Computed values

compound & system & method & remark & result \\
\hline
pair of neutral Cd and Ba atoms in vacuum & vs. E$_{cm}$, classical scattering on the repulsive part of V(r), lowest state found & scalar-relativistic CCSD(T) & not checked against measurements; less sure, as one determinant describes the pair poorly & cross section for momentum transfer at an energy of 100 eV 5.71 Å²; cross section for momentum transfer at an energy of 300 eV 3.64 Å²; cross section for momentum transfer at an energy of 1000 eV 2.09 Å²; cross section for momentum transfer at an energy of 3000 eV 1.12 Å² \\
pair of neutral B and Sr atoms in vacuum & vs. E$_{cm}$, classical scattering on the repulsive part of V(r), lowest state found & scalar-relativistic MP2 & not checked against measurements & cross section for momentum transfer at an energy of 100 eV 2.53 Å²; cross section for momentum transfer at an energy of 300 eV 1.36 Å²; cross section for momentum transfer at an energy of 1000 eV 0.591 Å²; cross section for momentum transfer at an energy of 3000 eV 0.242 Å² \\
pair of neutral Ne and Sr atoms in vacuum & vs. E$_{cm}$, classical scattering on the repulsive part of V(r), lowest state found & scalar-relativistic Hartree-Fock & not checked against measurements & cross section for momentum transfer at an energy of 100 eV 3.18 Å²; cross section for momentum transfer at an energy of 300 eV 1.80 Å²; cross section for momentum transfer at an energy of 1000 eV 0.887 Å²; cross section for momentum transfer at an energy of 3000 eV 0.397 Å² \\
pair of neutral Rh and Ta atoms in vacuum & vs. E$_{cm}$, classical scattering on the repulsive part of V(r), lowest state found & scalar-relativistic r²SCAN & not checked against measurements & cross section for momentum transfer at an energy of 100 eV 4.70 Å²; cross section for momentum transfer at an energy of 300 eV 3.21 Å²; cross section for momentum transfer at an energy of 1000 eV 1.93 Å²; cross section for momentum transfer at an energy of 3000 eV 1.09 Å² \\
pair of neutral Sn and Te atoms in vacuum & vs. E$_{cm}$, classical scattering on the repulsive part of V(r), lowest state found & scalar-relativistic CCSD(T) & not checked against measurements & cross section for momentum transfer at an energy of 100 eV 5.64 Å²; cross section for momentum transfer at an energy of 300 eV 3.68 Å² \\
an isolated pair of neutral Rh and Ag atoms & lowest electronic state found, classical scattering by the repulsive part of the potential, by centre-of-mass energy & scalar-relativistic LDA & not checked against measurements & cross section for momentum transfer at an energy of 100 eV 4.90 Å²; cross section for momentum transfer at an energy of 300 eV 3.17 Å²; cross section for momentum transfer at an energy of 1000 eV 1.83 Å²; cross section for momentum transfer at an energy of 3000 eV 1.01 Å² \\
pair of neutral Sr and Pd atoms in vacuum & vs. E$_{cm}$, classical scattering on the repulsive part of V(r), lowest state found & scalar-relativistic MP2 & not checked against measurements; less sure, as one determinant describes the pair poorly & cross section for momentum transfer at an energy of 1000 eV 1.75 Å²; cross section for momentum transfer at an energy of 3000 eV 0.914 Å² \\
pair of neutral Li and Re atoms in vacuum & vs. E$_{cm}$, classical scattering on the repulsive part of V(r), lowest state found & scalar-relativistic CCSD(T) & not checked against measurements & cross section for momentum transfer at an energy of 100 eV 2.08 Å²; cross section for momentum transfer at an energy of 300 eV 1.14 Å²; cross section for momentum transfer at an energy of 1000 eV 0.519 Å²; cross section for momentum transfer at an energy of 3000 eV 0.220 Å² \\
pair of neutral Mg and Au atoms in vacuum & vs. E$_{cm}$, classical scattering on the repulsive part of V(r), lowest state found & scalar-relativistic r²SCAN & not checked against measurements & cross section for momentum transfer at an energy of 100 eV 3.93 Å²; cross section for momentum transfer at an energy of 300 eV 2.38 Å²; cross section for momentum transfer at an energy of 1000 eV 1.23 Å²; cross section for momentum transfer at an energy of 3000 eV 0.616 Å² \\
pair of neutral Mg and Sr atoms in vacuum & vs. E$_{cm}$, classical scattering on the repulsive part of V(r), lowest state found & scalar-relativistic CCSD(T) & not checked against measurements; less sure, as one determinant describes the pair poorly & cross section for momentum transfer at an energy of 100 eV 3.83 Å²; cross section for momentum transfer at an energy of 300 eV 2.03 Å²; cross section for momentum transfer at an energy of 1000 eV 0.984 Å²; cross section for momentum transfer at an energy of 3000 eV 0.449 Å² \\
pair of neutral B and Ba atoms in vacuum & vs. E$_{cm}$, classical scattering on the repulsive part of V(r), lowest state found & scalar-relativistic r²SCAN & not checked against measurements & cross section for momentum transfer at an energy of 100 eV 3.00 Å²; cross section for momentum transfer at an energy of 300 eV 1.62 Å²; cross section for momentum transfer at an energy of 1000 eV 0.735 Å²; cross section for momentum transfer at an energy of 3000 eV 0.309 Å² \\
pair of neutral P and Os atoms in vacuum & vs. E$_{cm}$, classical scattering on the repulsive part of V(r), lowest state found & scalar-relativistic Hartree-Fock & not checked against measurements & cross section for momentum transfer at an energy of 100 eV 4.01 Å²; cross section for momentum transfer at an energy of 300 eV 2.50 Å²; cross section for momentum transfer at an energy of 1000 eV 1.32 Å²; cross section for momentum transfer at an energy of 3000 eV 0.674 Å² \\
pair of neutral Hf and Pb atoms in vacuum & vs. E$_{cm}$, classical scattering on the repulsive part of V(r), lowest state found & scalar-relativistic PBE0 & not checked against measurements & cross section for momentum transfer at an energy of 100 eV 5.95 Å²; cross section for momentum transfer at an energy of 300 eV 3.86 Å²; cross section for momentum transfer at an energy of 1000 eV 2.26 Å²; cross section for momentum transfer at an energy of 3000 eV 1.32 Å² \\
pair of neutral Ti and Fe atoms in vacuum & vs. E$_{cm}$, classical scattering on the repulsive part of V(r), lowest state found & scalar-relativistic CCSD(T) & not checked against measurements; less sure, as one determinant describes the pair poorly & cross section for momentum transfer at an energy of 100 eV 2.79 Å²; cross section for momentum transfer at an energy of 300 eV 1.77 Å²; cross section for momentum transfer at an energy of 1000 eV 0.989 Å²; cross section for momentum transfer at an energy of 3000 eV 0.498 Å² \\
an isolated pair of neutral F and Os atoms & lowest electronic state found, classical scattering by the repulsive part of the potential, by centre-of-mass energy & scalar-relativistic r²SCAN & not checked against measurements & cross section for momentum transfer at an energy of 100 eV 2.95 Å²; cross section for momentum transfer at an energy of 300 eV 1.84 Å²; cross section for momentum transfer at an energy of 1000 eV 0.989 Å²; cross section for momentum transfer at an energy of 3000 eV 0.490 Å² \\
pair of neutral Si and Au atoms in vacuum & vs. E$_{cm}$, classical scattering on the repulsive part of V(r), lowest state found & scalar-relativistic Hartree-Fock & not checked against measurements & cross section for momentum transfer at an energy of 100 eV 4.02 Å²; cross section for momentum transfer at an energy of 300 eV 2.53 Å²; cross section for momentum transfer at an energy of 1000 eV 1.33 Å²; cross section for momentum transfer at an energy of 3000 eV 0.672 Å² \\
pair of neutral S and Pt atoms in vacuum & vs. E$_{cm}$, classical scattering on the repulsive part of V(r), lowest state found & scalar-relativistic LDA & not checked against measurements & cross section for momentum transfer at an energy of 100 eV 3.91 Å²; cross section for momentum transfer at an energy of 300 eV 2.54 Å²; cross section for momentum transfer at an energy of 1000 eV 1.38 Å²; cross section for momentum transfer at an energy of 3000 eV 0.710 Å² \\
pair of neutral Mn and Rb atoms in vacuum & vs. E$_{cm}$, classical scattering on the repulsive part of V(r), lowest state found & scalar-relativistic Hartree-Fock & not checked against measurements & cross section for momentum transfer at an energy of 100 eV 4.13 Å²; cross section for momentum transfer at an energy of 300 eV 2.46 Å²; cross section for momentum transfer at an energy of 1000 eV 1.31 Å²; cross section for momentum transfer at an energy of 3000 eV 0.651 Å² \\
pair of neutral Be and Au atoms in vacuum & vs. E$_{cm}$, classical scattering on the repulsive part of V(r), lowest state found & scalar-relativistic Hartree-Fock & not checked against measurements & cross section for momentum transfer at an energy of 100 eV 2.53 Å²; cross section for momentum transfer at an energy of 300 eV 1.43 Å²; cross section for momentum transfer at an energy of 1000 eV 0.658 Å²; cross section for momentum transfer at an energy of 3000 eV 0.290 Å² \\
an isolated pair of neutral V and Y atoms & lowest electronic state found, classical scattering by the repulsive part of the potential, by centre-of-mass energy & scalar-relativistic LDA & not checked against measurements & cross section for momentum transfer at an energy of 100 eV 3.81 Å²; cross section for momentum transfer at an energy of 300 eV 2.41 Å²; cross section for momentum transfer at an energy of 1000 eV 1.30 Å²; cross section for momentum transfer at an energy of 3000 eV 0.647 Å² \\
pair of neutral V and Ru atoms in vacuum & vs. E$_{cm}$, classical scattering on the repulsive part of V(r), lowest state found & scalar-relativistic CCSD(T) & not checked against measurements; a point of its curve is missing; less sure, as one determinant describes the pair poorly & cross section for momentum transfer at an energy of 100 eV 3.54 Å²; cross section for momentum transfer at an energy of 300 eV 2.33 Å²; cross section for momentum transfer at an energy of 1000 eV 1.35 Å²; cross section for momentum transfer at an energy of 3000 eV 0.697 Å² \\
pair of neutral C and Al atoms in vacuum & vs. E$_{cm}$, classical scattering on the repulsive part of V(r), lowest state found & scalar-relativistic r²SCAN & not checked against measurements & cross section for momentum transfer at an energy of 100 eV 1.75 Å²; cross section for momentum transfer at an energy of 300 eV 0.866 Å²; cross section for momentum transfer at an energy of 1000 eV 0.358 Å²; cross section for momentum transfer at an energy of 3000 eV 0.126 Å² \\
pair of neutral Na and P atoms in vacuum & vs. E$_{cm}$, classical scattering on the repulsive part of V(r), lowest state found & scalar-relativistic LDA & not checked against measurements & cross section for momentum transfer at an energy of 100 eV 2.36 Å²; cross section for momentum transfer at an energy of 300 eV 1.33 Å²; cross section for momentum transfer at an energy of 1000 eV 0.588 Å²; cross section for momentum transfer at an energy of 3000 eV 0.233 Å² \\
pair of neutral Ca and Ir atoms in vacuum & vs. E$_{cm}$, classical scattering on the repulsive part of V(r), lowest state found & scalar-relativistic LDA & not checked against measurements & cross section for momentum transfer at an energy of 100 eV 4.03 Å²; cross section for momentum transfer at an energy of 300 eV 2.63 Å²; cross section for momentum transfer at an energy of 1000 eV 1.49 Å²; cross section for momentum transfer at an energy of 3000 eV 0.789 Å² \\
an isolated pair of neutral Mn and Xe atoms & lowest electronic state found, classical scattering by the repulsive part of the potential, by centre-of-mass energy & scalar-relativistic Hartree-Fock & not checked against measurements & cross section for momentum transfer at an energy of 100 eV 4.88 Å²; cross section for momentum transfer at an energy of 300 eV 2.93 Å²; cross section for momentum transfer at an energy of 1000 eV 1.52 Å²; cross section for momentum transfer at an energy of 3000 eV 0.793 Å² \\
pair of neutral Ne and Os atoms in vacuum & vs. E$_{cm}$, classical scattering on the repulsive part of V(r), lowest state found & scalar-relativistic CCSD(T) & not checked against measurements & cross section for momentum transfer at an energy of 100 eV 3.34 Å²; cross section for momentum transfer at an energy of 300 eV 2.00 Å² \\
pair of neutral O and La atoms in vacuum & vs. E$_{cm}$, classical scattering on the repulsive part of V(r), lowest state found & scalar-relativistic CCSD(T) & not checked against measurements & cross section for momentum transfer at an energy of 100 eV 3.00 Å²; cross section for momentum transfer at an energy of 300 eV 1.91 Å² \\
an isolated pair of neutral Ni and Tc atoms & lowest electronic state found, classical scattering by the repulsive part of the potential, by centre-of-mass energy & scalar-relativistic MP2 & not checked against measurements; less sure, as one determinant describes the pair poorly; far from CCSD(T), as second order isn't enough & cross section for momentum transfer at an energy of 100 eV 3.70 Å²; cross section for momentum transfer at an energy of 300 eV 2.40 Å²; cross section for momentum transfer at an energy of 1000 eV 1.37 Å²; cross section for momentum transfer at an energy of 3000 eV 0.746 Å² \\
free pair of neutral calcium atoms & vs. E$_{cm}$, classical scattering on the repulsive part of V(r), lowest state found & scalar-relativistic ωB97M-V & not checked against measurements & cross section for momentum transfer at an energy of 100 eV 3.69 Å²; cross section for momentum transfer at an energy of 300 eV 2.03 Å²; cross section for momentum transfer at an energy of 1000 eV 0.962 Å²; cross section for momentum transfer at an energy of 3000 eV 0.427 Å² \\
pair of neutral Ar and Tc atoms in vacuum & vs. E$_{cm}$, classical scattering on the repulsive part of V(r), lowest state found & scalar-relativistic LDA & not checked against measurements & cross section for momentum transfer at an energy of 100 eV 3.89 Å²; cross section for momentum transfer at an energy of 300 eV 2.40 Å²; cross section for momentum transfer at an energy of 1000 eV 1.26 Å²; cross section for momentum transfer at an energy of 3000 eV 0.611 Å² \\
an isolated pair of neutral F and La atoms & lowest electronic state found, classical scattering by the repulsive part of the potential, by centre-of-mass energy & scalar-relativistic Hartree-Fock & not checked against measurements; the basis may hold a barely bound electron too tightly & cross section for momentum transfer at an energy of 3000 eV 0.467 Å² \\
pair of neutral Ar and Pt atoms in vacuum & vs. E$_{cm}$, classical scattering on the repulsive part of V(r), lowest state found & scalar-relativistic PBE0 & not checked against measurements & cross section for momentum transfer at an energy of 100 eV 4.19 Å²; cross section for momentum transfer at an energy of 300 eV 2.65 Å²; cross section for momentum transfer at an energy of 1000 eV 1.47 Å²; cross section for momentum transfer at an energy of 3000 eV 0.761 Å² \\